DFT results

Crystal  Symmetry  Case  Functional  Remark  Result  experimental value
Fe$_{2}$Ni  C2/m  (1 0 0) slab, 6.1-Å-thick slab  r²SCAN  -  electron work function 4.94 eV  -
In$_{2}$GaAlO$_{6}$  P$\bar{6}$m2  Cd$_{In}$, 1/6 substitution  PET-OMat-S (machine-learned potential)  -  ΔE$_{sub}$ 2.51 eV  -
InGa$_{2}$PAs$_{2}$  P3m1  -  PBE  -  theoretical E$_{gap}$ (HOMO-LUMO) 0.000 eV  -
TiWAlC  P$\bar{3}$m1  -  PW91  -  electronic density of states near the Fermi level (within about 0.4 eV) 0.366 states/eV per atom  -
W2Mo3  Fmmm  (010) surface, 8.9 Å film  LDA  doubtful: it includes the strain energy of another functional's geometry  γ$_{surf}$ 3.41 J m-2  -
ordered Sb$_{2}$Se$_{0.5}$Te$_{2.5}$  Cm  -  PET-OMat-S (machine-learned potential)  -  volume per atom 34.4 Å3/atom  -
MnFe3Co2Ni10  P4mm  middle pair  MEAM (force field)  doubtful: the cells may differ in a second way, such as a distortion that only some of them made, so their differences needn't come from the stated change  pairwise interaction energy ΔE$_{int}$ (positive = repulsive) -0.009 eV  -
MgGeN2  R3m  (11-20) surface, 8.0 Å film  PBEsol  -  ionization potential (IP) 4.99 eV  -
Hf$_{2}$TiS$_{6}$  C2/m  -  LDA  -  volume per atom 19.6 Å3/atom  -
Ga2Al3PAs4  I-4m2  (100) surface, 8.0 Å film  PBE  -  ionization potential (IP) 5.11 eV  -
Sb$_{2}$Te$_{3}$  R$\bar{3}$m  -  r²SCAN  doubtful: it includes the strain energy of another functional's geometry  E$_{f}$ -0.12 eV per atom  formation enthalpy -56.5 kJ/mol (rhombohedral, 298 K)
In$_{2}$Ga$_{2}$PAs$_{3}$  Cm  (0 1 0) slab, 6.2-Å-thick slab  PBEsol  -  theoretical band gap E$_{g}$ 0.30 eV  -